Crystal & Symmetry & Case & Method & Remark & Result \\
\hline
ordered W$_{0.5}$Mo$_{0.5}$PAs & #8 & +2% biaxial strain in the (100) plane & DFT-r2SCAN & - & density of electronic states g(E) within roughly 0.2 eV on either side of the Fermi level 0.181 states/eV per atom; total energy per atom referenced to zero strain 13.25 meV atom⁻¹; mean in-plane normal stress in the tension-positive convention 6.605 GPa \\
ordered Sn$_{0.5}$Ge$_{0.5}$Te & #74 & - & DFT-PBE & doubtful: it includes the strain energy of another functional's geometry & energy per atom referenced to the R$\bar{3}$m atomic arrangement 12.84 meV atom⁻¹ \\